Computed values

formula, space group, system, theory, remark, result
2H-WSe2, P6_3/mmc, "chlorine-vacancy pair (Cl_Se–v_Se), 2H polytype, at the measured lattice, charge -1, atom: Se with 3 W at 2.53 to 2.60 Å and 1 Cl at 3.20 Å, 3.2 Å from the defect", HSE06 ΔSCF on r²SCAN geometries, "such values missed their lab check, which had only other elements", core-level Se 3d binding-energy shift (relative to the perfect crystal) -0.57 eV
c-Si, -, "indium-selenium pair (In_Si–Se_Si), charge +1, atom: Se with 3 Si at 2.45 Å and 1 In at 2.77 Å, part of the defect", r²SCAN ΔSCF, "such values missed their lab check, which had only other elements; one k-point can split like atoms by about 0.3 eV; less sure, as charge may have moved towards the hole", core-level Se 3d binding-energy shift (relative to Se on Si's site at charge 0) 0.75 eV; final-state (screening) part of the Se 3d shift (relative to Se on Si's site at charge 0) 0.21 eV